DFT results

Compound	Symmetry	lab value	Theory	Remark	Result
InGa₃N₄(010) [wurtzite (11-20)] on a MgGeAs₂(100) substrate	-	-	r²SCAN+rVV10 with HSE06 band edges	-	VBO (film relative to the substrate) -1.00 eV; CBO (film relative to the substrate) -0.326 eV
Ag(110)/GaSb(110) Schottky contact, fit 4	-	Ag on GaSb: Schottky barrier for electrons = 0.45 eV (300 K, n-type, highest reported value)	r²SCAN+rVV10 with HSE06 band edges	this method failed a lab check: a barrier's change between two metals on one substrate	n-type Schottky barrier height 0.534 eV; p-type Schottky barrier height 0.0804 eV
HfGe₂ in contact with Si(100)	-	-	r²SCAN with HSE06 band edges	-	n-type Schottky barrier height 0.398 eV; p-type Schottky barrier height 0.721 eV
cubic GaN(110) deposited on SrHfO₃(001)	-	-	r²SCAN+rVV10	-	work of separation (WoS) 2.47 J m⁻²; shortest interatomic distance across the interface 1.85 Å; interface dipole Δ 0.974 eV
Cmcm YSi(001) on P42/mnm MoO2(100)	-	-	r²SCAN+rVV10	-	work of separation (WoS) 1.69 J m⁻²; shortest interatomic distance across the interface 1.74 Å; ΔΦ (film relative to the substrate) -2.82 eV
TiAl(001)/ErNiSb(100) Schottky contact	-	-	r²SCAN+rVV10 with HSE06 band edges	this method failed a lab check: a barrier's change between two metals on one substrate; 4f levels left out	n-type Schottky barrier height 0.218 eV; p-type Schottky barrier height 0.179 eV
Ag₂SiO₃(001) on a BeO(11-20) substrate	-	-	r²SCAN+rVV10 with HSE06 band edges	-	VBO (film relative to the substrate) 1.47 eV; CBO (film relative to the substrate) -6.11 eV
Ba₅Sb₄(001) deposited on SrSe(100)	-	-	r²SCAN+rVV10	-	work of separation (WoS) 0.475 J m⁻²; shortest interatomic distance across the interface 3.31 Å; interface dipole Δ -0.446 eV
hexagonal NbN(10-10) deposited on KNbO₃(100), fit 2	-	-	r²SCAN+rVV10	-	shortest interatomic distance across the interface 1.87 Å; interface dipole Δ 3.48 eV
La3MgN	Pm-3m	-	r2SCAN	-	density ρ 5.43 g/cm3; ΔE vs. competing phases -37 meV/atom; energy of cohesion 4.37 eV/atom; DOS at the Fermi level 0.86 per eV per atom
Si₀.₄₆₈₇₅Ge₀.₄₀₆₂₅Sn₀.₁₂₅/Si₀.₀₃₁₂₅Ge₀.₉₆₈₇₅ interface grown on Ge(001)	-	-	HSE06+SOC	-	CBO (second layer relative to the first layer) 0.119 eV; VBO (first layer relative to the second layer) -0.176 eV; calculated band gap E_g of the first layer 0.790 eV; calculated band gap E_g of the second layer 0.733 eV
MnSe(100) deposited on GdTaO₄(001)	-	-	r²SCAN+rVV10	-	work of separation (WoS) 1.25 J m⁻²; shortest interatomic distance across the interface 2.08 Å; interface dipole Δ 0.167 eV
Cu₃Ge(100) deposited on TiO₂(101) [P4₂/mnm]	-	-	r²SCAN+rVV10	-	shortest interatomic distance across the interface 1.96 Å; interface dipole Δ 0.171 eV
Au(111) deposited on Ag(111)	-	-	r²SCAN+rVV10	-	work of separation (WoS) 2.47 J m⁻²; shortest interatomic distance across the interface 2.89 Å; ΔΦ (film relative to the substrate) 0.815 eV
a-Al₀.₅B₀.₅O₀.₆N₀.₆/GaN interface	-	-	r2SCAN	a learned potential made the glass	density of the dielectric 2.33 g/cm3; insulator ε_∞ 2.92
ZrS₃ monolayer/Rh(111)	-	-	r²SCAN+rVV10	the sheet didn't stay whole	unrelaxed work of separation W_sep 2.65 J m⁻²; height of the monolayer above the substrate surface 1.97 Å; WF of the contact 5.21 eV; change in vacuum level upon adsorption of the 2D material -0.157 eV